DFT results

Ag1 Li3 Lu4 S8 (P-3m1, trigonal); DFT-PBEsol; strong-absorption onset (α = 10 μm⁻¹): 2.349 eV; reflectance R at λ = 589 nm: 28.95 %; refractive index at 589 nm: 3.312; extinction coefficient at 589 nm: 0.233; refractive index at 193 nm: 2.448; extinction coefficient at 193 nm: 1.762